First-principles data

At the r2SCAN molecular dynamics level, the recoil ejection of HfF from the surface of initially bare monoclinic HfO2(-111), then modified (O replaced by 2 F: 5.3 per nm²) (kick along the outward normal to the group HfF as a whole, which has 3 Hf-O and 4 Hf-F bonds to the surface and whose Hf lies 1.86 Å below the highest atom, 1.31 nm² cell at 0 K, one trajectory after a recoil of 20.54 eV, the departing fragment being the kicked atoms with any ligands that hung on them, less any that have broken away) (remark: may be off, as the trajectory didn't conserve energy well) shows a peak binding force on the escaping fragment of 7.80 eV/Å and a fragment rise at F_max of 1.96 Å.